Compound  Symmetry  System  Theory  Remark  Result
elementary step CO$_2$* → CO* + O* on O-covered Ir(111) with 5.8 preadsorbed O atoms per nm²  -  A = 1.03 nm²  harmonic transition-state theory on optB88-vdW//rev-vdW-DF2  the same calculation in rev-vdW-DF2 missed its lab check on clean surfaces' barriers; the barrier may be too high, as the path starts above the reactants' lowest state  log10 of the forward rate constant in s⁻¹ (200 °C) 0.9; log10 of the forward rate constant in s⁻¹ (300 °C) 2.6; log10 of the forward rate constant in s⁻¹ (400 °C) 3.9; log10 of the backward rate constant in s⁻¹ (300 °C, per site at unit coverages) 2.8; log10 of the reaction probability per collision from the gas (300 °C, if the layer doesn't block it) -8.9
rutile MgF2  P42/mnm  C on F's site  hybrid DFT (HSE06)  the host's gap may be too narrow  transition level above valence band (+3/+2) 3.34 eV; transition level below conduction band (+3/+2) 6.13 eV; transition level above valence band (0/-1) 7.13 eV; transition level below conduction band (0/-1) 2.34 eV
gas-phase dissociation W(vinyl)F5 → WF5 + C2H3  -  -  r2SCAN-D4//ωB97X-D3(BJ)  not checked against measurements  bond dissociation energy at 0 K 2.55 eV
SiF4 adsorbed on Ni/Si-terminated NiSi(111)  -  -  r2SCAN+rVV10//rev-vdW-DF2  the same calculation in rev-vdW-DF2 missed its lab check on binding energies  harmonic free energy of adsorption at 10 Pa (200 °C) 0.80 eV; harmonic free energy of adsorption at 10 Pa (300 °C) 1.01 eV; harmonic free energy of adsorption at 10 Pa (400 °C) 1.22 eV
wurtzite gallium(III) nitride  -  N-on-Ga antisite defect, M$_{tot}$ = 0 μ_B at q = 0, M$_{tot}$ = 1 μ_B at q = -1, metastable state at q = 0  hybrid DFT (HSE06)  such values missed their lab check  relaxation energy (charge 0, from the geometry of charge -1) 0.88 eV; Huang Rhys factor (charge 0, from the geometry of charge -1) 25; effective phonon energy (charge 0, along the 0/-1 configuration coordinate) 31 meV; relaxation energy (charge -1, from the geometry of charge 0) 0.64 eV; Huang Rhys factor (charge -1, from the geometry of charge 0) 21; effective phonon energy (charge -1, along the 0/-1 configuration coordinate) 25 meV
standard-density a-SiO$_2$ network prepared by the bond-switch technique  -  one Ne atom, at the bottleneck of one simulation cell, centered 2.52 Å from the nearest atom of the unperturbed glass, shortest guest–host contact Ne···O 2.59 Å  transition-state theory on r2SCAN+rVV10  this method missed its lab check on average over such films; the glass is a bond-switching model; uncertain by an order of magnitude or more; this model of silica is too open, and so too permeable  log10 of the permeability in mol/(m s Pa) (that cell's, dilute gas, 25 °C) -13.3; log10 of the permeability in mol/(m s Pa) (that cell's, dilute gas, 200 °C) -13.2; log10 of the permeability in mol/(m s Pa) (that cell's, dilute gas, 400 °C) -13.2; log10 of the permeability in mol/(m s Pa) (that cell's, dilute gas, 900 °C) -13.1
CCCCC* formation from the C5* ring on Ru(10$\bar{1}$5)  -  ring-C5: a ring of bare carbon atoms  rev-vdW-DF2  -  C-C distance in the transition state (breaking bond) 1.78 Å; magnitude of the transition state's imaginary frequency (rigid slab) 523 cm-1; net Bader charge on the adsorbate in the transition state -1.46 e; zero-point correction to the forward barrier -0.05 eV
diamond cubic Si  Fd-3m  Sc on Si's site, net spin 0 μB at charge +1 and 1 μB at charge 0, in a metastable form at charge 0  DD-r2SCAN  it has rearranged away from the named sites  transition level above valence band (+1/0) 0.37 eV; transition level below conduction band (+1/0) 0.77 eV
ScAl  Pm-3m  0.2 at.% excess Sc  PBEsol + transition-state theory with r2SCAN vibrations  the same calculation in r2SCAN missed its lab check on diffusion in compounds; a lower path may exist  Arrhenius activation energy at 300 °C of the net-transport (not tracer) diffusivity of Al 2.48 eV; log10 of the net-transport (not tracer) diffusivity of Al in cm²/s at 100 °C -34.9; log10 of the net-transport (not tracer) diffusivity of Al in cm²/s at 300 °C -23.6; log10 of the net-transport (not tracer) diffusivity of Al in cm²/s at 400 °C -20.3
zinc-blende gallium(III) arsenide  -  Sb atom occupying a Ga lattice site, charge state +1, 1 unpaired electron, free-carrier scattering neglected, defect concentration 1 × 10²⁰ cm⁻³  HSE06 (partly with r2SCAN force constants) + T-matrix and Boltzmann transport  the same calculation in r2SCAN missed its lab check on dopants that give free carriers; the defect's scattering is probably a little low; leaves out scattering by the defect's spin or reorientation; from a small supercell, whose images affect the defect strongly  mean phonon-defect scattering rate from the force-constant change alone (0.5 THz) 0.25 ns⁻¹; mean phonon-defect scattering rate from the force-constant change alone (1 THz) 8.0 ns⁻¹; mean phonon-defect scattering rate from the force-constant change alone (1.5 THz) 200 ns⁻¹; mean phonon-defect scattering rate from the force-constant change alone (2 THz) 84 ns⁻¹; mean phonon-defect scattering rate from the force-constant change alone (3 THz) 38 ns⁻¹; mean phonon-defect scattering rate from the force-constant change alone (4 THz) 5.1 ns⁻¹
reaction of adsorbed Ti(C$_2$H$_5$)Br$_3$ with adsorbed H to give adsorbed TiBr$_3$ and adsorbed C$_2$H$_6$ on Al-terminated γ-TiAl(110)  -  -  RPBE//rev-vdW-DF2  this method puts whole depositions too far uphill; may include the slab's own magnetism  reaction energy (each species adsorbed separately) -0.48 eV
amorphous Al2O3 on amorphous SiO2  -  interstitial H (charge -1; 5.4 Å into the amorphous Al2O3 from the interface; nearest its centre are H at 0.0 Å, Al at 1.6 Å and Al at 1.9 Å) in a stack  PBEsol on HSE06 geometries  atoms' shifts narrowly missed their lab check; one small model of the interface; includes a wider rearrangement of the stack; atoms move off their sites  initial-state Al 2p binding-energy shift caused by the defect (one atom 1.6 Å from the defect's centre) -1.03 eV; initial-state Al 2p binding-energy shift caused by the defect (one atom 1.9 Å from the defect's centre) -0.83 eV; initial-state O 1s binding-energy shift caused by the defect (one atom 2.4 Å from the defect's centre) -0.81 eV; initial-state O 1s binding-energy shift caused by the defect (one atom 2.5 Å from the defect's centre) -1.28 eV; initial-state O 1s binding-energy shift caused by the defect (one atom 2.6 Å from the defect's centre) -0.34 eV; initial-state O 1s binding-energy shift caused by the defect (one atom 2.7 Å from the defect's centre) -0.72 eV
indium gallium zinc oxide (InGaZnO$_4$)  P2/m, monoclinic  Sn atom occupying a Ga lattice site adjacent to an O interstitial, Ga and Zn ordered in rows, charge 0, spin 1/2, about C1 symmetry, nucleus: In with 7 O at 2.17 to 2.38 Å, 2.38 Å from the atom with the most spin  DD-PBE0 on HSE06 geometries  this charge is never the stable one; the isotropic part lacks core polarization  isotropic ¹¹⁵In hyperfine coupling a -84.1 MHz; axial ¹¹⁵In hyperfine coupling b (A∥ = a + 2b) -1.92 MHz
antipolar orthorhombic (Pbca) HfO2 with Si on 6.25% of the cation sites  -  clamped to the polar phase's (001) plane at +2% biaxial strain, in its own lowest orientation, one quasi-random Hf30Si2O64 cell  r2SCAN+rVV10  not checked against measurements  energy relative to the monoclinic film 97.4 meV per formula unit
1T-HfS2  P-3m1  B on Hf's site  hybrid DFT (HSE06)  not checked against measurements  highest stable charge 1 e; lowest stable charge -1 e
bixbyite indium sesquioxide  -  interstitial N atom, charge 0, spin 1/2, about C1 symmetry, nucleus: In with 5 O at 2.11 to 2.21 Å and 1 N at 2.40 Å, 2.4 Å from the atom with the most spin  PBEsol on HSE06 geometries  the isotropic part lacks core polarization  isotropic ¹¹⁵In hyperfine coupling a 320 MHz; axial ¹¹⁵In hyperfine coupling b (A∥ = a + 2b) 19.9 MHz
clean (110) surface of molybdenum  -  reaction MoCl5 → MoCl4* + Cl* at a full inhibitor layer of trichloro(propyl)silane (bound by Si(nPr)Cl3 → SiC3H7* + 3 Cl*; 2.0 per nm²), less one molecule per cell,, supercell area of 1.54 nm²  r2SCAN+rVV10  an unconfirmed saddle; the inhibitors move aside, over an unknown barrier; the reference layer relaxed to a lower form  Bader charge of the reacting Cl atom at the transition state -0.60 e
adsorbed layer of Br atoms on Al-terminated Al$_3$Ti(110)  -  A = 1.4 nm²  rev-vdW-DF2  not checked against measurements; lies above a mixture of thinner and denser layers in rev-vdW-DF2  mean formation energy per adsorbate (5.7 per nm², against Br2(g)) -1.89 eV
amorphous In-Ga oxide (In:Ga = 2:1)  -  Ga atom (bonded to 4 O; 2.64 Å from the defect) at an O vacancy holding two H (charge 0; as two H on metals; the missing O was bonded to 3 In and 1 Ga; nearest metals Ga at 1.9 Å, In at 2.2 Å, In at 2.3 Å, In at 2.5 Å and In at 3.4 Å)  LAK on r2SCAN geometries  such values missed their lab check; a learned potential made the glass; the sign means little, as η is near 1  quadrupole coupling C_Q of ⁷¹Ga 17.6 MHz
wurtzite beryllia  -  Li atom occupying a Be lattice site, dopant-favourable growth limit, (Δμ_Li, Δμ_Be) = (-2.45, -4.85) eV with respect to the elements  r2SCAN with HSE06 band edges  not checked against measurements  formation energy with Fermi level at valence band top (charge -1) 3.54 eV; formation energy with Fermi level in mid gap -1.24 eV
AlMe2(OiPr) adsorbed on bare Ge(100), with buckled dimers (p(2×2))  -  coverage 0.78 per nm², intact  HSE06-D3//r2SCAN+rVV10  the same calculation in r2SCAN+rVV10 missed its lab check; counts from the monomer, though the vapour can be largely dimers  adsorption energy (negative if bound) -2.14 eV
clean Si0.25Ge0.75(001)-2×1  -  reaction Si2H6(g) → Si2H5* + H* (dissociative adsorption) at the two atoms of one dimer (bare Si and bare Si), 2.51 nm² cell  r2SCAN+rVV10  this method missed its lab check on barriers; one random arrangement of the alloy  activation barrier (from the adsorbed state) 0.13 eV; transition-state energy (relative to the separated reactants) -0.39 eV; reverse barrier 2.08 eV; overall barrier (largest rise from any state to a later one) 0.13 eV
magnesia (MgO)  Fm$\bar{3}$m, cubic  tensile loading in the [111] direction, uniaxial stress state  DFT (r2SCAN)  -  lowest phonon frequency (over a small supercell's wavevectors without the translations, negative if imaginary, at 15% tensile strain) 3.98 THz
the gas-phase dissociation AlCpCl → AlCl + Cp  -  -  r2SCAN-D4//ωB97X-D3(BJ)  not checked against measurements  bond dissociation energy at 0 K 1.83 eV